According to PET-OMAD-S (machine-learned potential), Ba2 S1 Te1 (R-3m, no. 166) has a Voigt–Reuss–Hill shear modulus of 20.31 GPa, a VRH Young's modulus of 51.42 GPa, a stiffness matrix element C11 of 61.56 GPa, a stiffness matrix element C12 of 21.06 GPa, a stiffness matrix element C13 of 27.49 GPa and a stiffness matrix element C33 of 54.18 GPa.
According to PET-OMAD-S (machine-learned potential), Al1 Au2 Ga1 O4 (Pnnm, no. 58) has a Voigt–Reuss–Hill shear modulus of 70.28 GPa, a VRH Young's modulus of 185.8 GPa, a ν_VRH of 0.322, a longitudinal wave velocity of the polycrystalline aggregate of 5.171 km/s, an aggregate shear-wave velocity VS of 2.650 km/s and a Debye temperature from elastic wave velocities of 391.5 K.
According to PET-OMat-S (machine-learned potential), Al2 Ga2 In3 P7 (Imm2, no. 44) has a Voigt–Reuss–Hill shear modulus of 39.29 GPa, a VRH Young's modulus of 99.26 GPa, a maximum zone-centre vibrational frequency of the computational cell of 421.4 cm^-1, a ΔH_mix relative to Ga2Al5P7 (Imm2) and Ga2In5P7 (Imm2) of 0.176 meV atom⁻¹, a ν_VRH of 0.263 and an empirically predicted hardness HV of 5.933 GPa.
At the PET-OMAD-S (machine-learned potential) level, Cs1 Rb1 Se1 (P4/nmm, no. 129) shows a Voigt–Reuss–Hill shear modulus of 5.91 GPa, a VRH Young's modulus of 15.51 GPa, a stiffness matrix element C11 of 22.87 GPa, a stiffness matrix element C12 of 5.08 GPa, a stiffness matrix element C13 of 10.92 GPa and a stiffness matrix element C33 of 27.84 GPa.
At the MACE-MPA-0 (machine-learned potential) level, Bi1 K2 Li1 (Cmcm, no. 63) shows a Voigt–Reuss–Hill shear modulus of 6.61 GPa, a VRH Young's modulus of 16.82 GPa, a maximum zone-centre vibrational frequency of the computational cell of 403.6 cm^-1, a ν_VRH of 0.273, a longitudinal wave velocity of the polycrystalline aggregate of 2.561 km/s and an aggregate shear-wave velocity VS of 1.432 km/s.
At the PET-OMat-S (machine-learned potential) level, Ir2SiGe3 (Pm) shows a Voigt–Reuss–Hill shear modulus of 59.45 GPa, a VRH Young's modulus of 156.2 GPa, a maximum zone-centre vibrational frequency of the computational cell of 394.8 cm^-1, a ΔH_mix relative to IrGe2 (Pnnm) and IrSi2 (Pnnm) of 0.399 meV atom⁻¹, a ν_VRH of 0.313 and a longitudinal wave velocity of the polycrystalline aggregate of 4.628 km/s.
At the PET-OMAD-S (machine-learned potential) level, C3 Nb4 V2 (P-3m1, no. 164) (remark: doubtful: the cell is unstable against strain in DFT) shows a Voigt–Reuss–Hill shear modulus of 52.67 GPa, a VRH Young's modulus of 145.1 GPa, a stiffness matrix element C11 of 368.4 GPa, a stiffness matrix element C12 of 108.8 GPa, a stiffness matrix element C13 of 118.8 GPa and a stiffness matrix element C33 of 340.7 GPa.
At the DFT-PBEsol level, Ge1 Na2 Pb1 Te4 (I-42m, no. 121) shows a Voigt–Reuss–Hill shear modulus of 3.85 GPa, a VRH Young's modulus of 10.96 GPa, a maximum zone-centre vibrational frequency of the computational cell of 212.6 cm^-1, a ν_VRH of 0.423, a longitudinal wave velocity of the polycrystalline aggregate of 2.229 km/s and an aggregate shear-wave velocity VS of 0.812 km/s.
According to PET-OMat-S (machine-learned potential), CaNi3In2 (P6/mmm) has a Voigt–Reuss–Hill shear modulus of 46.41 GPa, a VRH Young's modulus of 118.5 GPa, a stiffness matrix element C11 of 130.8 GPa, a stiffness matrix element C12 of 46.95 GPa, a stiffness matrix element C13 of 66.19 GPa and a stiffness matrix element C33 of 203.5 GPa.
According to SevenNet-0 (machine-learned potential), K1 Li2 S4 Sb1 (I-42m, no. 121) has a Voigt–Reuss–Hill shear modulus of 9.67 GPa, a VRH Young's modulus of 25.12 GPa, a stiffness matrix element C11 of 39.14 GPa, a stiffness matrix element C12 of 18.88 GPa, a stiffness matrix element C13 of 14.70 GPa and a stiffness matrix element C33 of 22.61 GPa.
According to SevenNet-0 (machine-learned potential), C2 S1 Ta4 Zn1 (P-6m2, no. 187) has a Voigt–Reuss–Hill shear modulus of 51.15 GPa, a VRH Young's modulus of 139.5 GPa, a stiffness matrix element C11 of 235.9 GPa, a stiffness matrix element C12 of 116.7 GPa, a stiffness matrix element C13 of 147.2 GPa and a stiffness matrix element C33 of 243.3 GPa.
At the rVV10 level, SnMgTe2 (P3m1) shows a Voigt–Reuss–Hill shear modulus of 9.66 GPa, a VRH Young's modulus of 25.83 GPa, a stiffness matrix element C11 of 43.66 GPa, a stiffness matrix element C12 of 22.45 GPa, a stiffness matrix element C13 of 15.72 GPa and a stiffness matrix element C33 of 42.69 GPa.
At the DFT-PBEsol level, Cs2AcLaSe4 (P2/m) shows a Voigt–Reuss–Hill shear modulus of 18.01 GPa, a VRH Young's modulus of 45.77 GPa, a ν_VRH of 0.271, a longitudinal wave velocity of the polycrystalline aggregate of 3.244 km/s and an aggregate shear-wave velocity VS of 1.819 km/s.
According to MACE-MPA-0 (machine-learned potential), C2 N4 Ta3 Ti3 (P3m1, no. 156) has a Voigt–Reuss–Hill shear modulus of 79.13 GPa, a VRH Young's modulus of 217.8 GPa, a stiffness matrix element C11 of 450.4 GPa, a stiffness matrix element C12 of 228.2 GPa, a stiffness matrix element C13 of 218.3 GPa and a stiffness matrix element C33 of 419.8 GPa.
At the PET-OMAD-S (machine-learned potential) level, Al3 As1 In3 Sb5 (P3m1, no. 156) shows a Voigt–Reuss–Hill shear modulus of 22.80 GPa, a VRH Young's modulus of 58.86 GPa, a stiffness matrix element C11 of 78.42 GPa, a stiffness matrix element C12 of 33.40 GPa, a stiffness matrix element C13 of 26.74 GPa and a stiffness matrix element C33 of 91.63 GPa.
At the rVV10 level, Ge2IBr3 (P-3m1) shows a Voigt–Reuss–Hill shear modulus of 10.03 GPa, a VRH Young's modulus of 25.78 GPa, a stiffness matrix element C11 of 43.94 GPa, a stiffness matrix element C12 of 13.45 GPa, a stiffness matrix element C13 of 11.70 GPa and a stiffness matrix element C33 of 25.45 GPa.
According to PET-OMat-S (machine-learned potential), BeAg2SnS4 (I-4) has a Voigt–Reuss–Hill shear modulus of 20.93 GPa, a VRH Young's modulus of 56.24 GPa, a stiffness matrix element C11 of 82.27 GPa, a stiffness matrix element C12 of 52.97 GPa, a stiffness matrix element C13 of 49.76 GPa and a stiffness matrix element C33 of 72.32 GPa.
According to PET-OMat-S (machine-learned potential), As1 Na2 P1 Zn2 (P-6m2, no. 187) has a Voigt–Reuss–Hill shear modulus of 22.84 GPa, a VRH Young's modulus of 56.45 GPa, a stiffness matrix element C11 of 125.8 GPa, a stiffness matrix element C12 of 47.09 GPa, a stiffness matrix element C13 of 9.91 GPa and a stiffness matrix element C33 of 29.03 GPa.
At the SevenNet-0 (machine-learned potential) level, InGeBi (Cm) (remark: doubtful: it relaxed to a cell whose proportions differ from the given one's by over 8%) shows a Voigt–Reuss–Hill shear modulus of 4.00 GPa, a VRH Young's modulus of 11.59 GPa, a ν_VRH of 0.450, a longitudinal wave velocity of the polycrystalline aggregate of 2.348 km/s, an aggregate shear-wave velocity VS of 0.706 km/s and a Debye temperature from elastic wave velocities of 79.47 K.
According to DFT-PBEsol, Rb4 S1 Se1 (P4/mmm, no. 123) has a Voigt–Reuss–Hill shear modulus of 7.53 GPa, a VRH Young's modulus of 19.62 GPa, a stiffness matrix element C11 of 26.14 GPa, a stiffness matrix element C12 of 13.04 GPa and a stiffness matrix element C13 of 10.33 GPa.
At the MACE-MPA-0 (machine-learned potential) level, Be1 Cd1 S1 Se1 (P3m1, no. 156) shows a Voigt–Reuss–Hill shear modulus of 22.85 GPa, a VRH Young's modulus of 60.57 GPa, a stiffness matrix element C11 of 72.27 GPa, a stiffness matrix element C12 of 38.64 GPa, a stiffness matrix element C13 of 45.14 GPa and a stiffness matrix element C33 of 147.1 GPa.
According to DFT-PBEsol, Ag1 Cu1 Pb1 S1 Se3 Sr1 (P1, no. 1) has a Voigt–Reuss–Hill shear modulus of 13.26 GPa, a VRH Young's modulus of 35.53 GPa, a ν_VRH of 0.340, a longitudinal wave velocity of the polycrystalline aggregate of 2.967 km/s, an aggregate shear-wave velocity VS of 1.461 km/s and a Debye temperature from elastic wave velocities of 168.0 K.
According to DFT-PBEsol, rock-salt YAs (Fm-3m, no. 225) has a Voigt–Reuss–Hill shear modulus of 55.47 GPa, a VRH Young's modulus of 136.2 GPa, a stiffness matrix element C11 of 201.9 GPa, a stiffness matrix element C12 of 23.85 GPa, a stiffness matrix element C44 of 40.01 GPa and a maximum zone-centre vibrational frequency of the computational cell of 203.2 cm^-1.
At the MACE-MPA-0 (machine-learned potential) level, LaSc2N (R-3m) shows a Voigt–Reuss–Hill shear modulus of 36.60 GPa, a VRH Young's modulus of 91.66 GPa, a stiffness matrix element C11 of 153.7 GPa, a stiffness matrix element C12 of 36.98 GPa, a stiffness matrix element C13 of 23.06 GPa and a stiffness matrix element C33 of 98.11 GPa.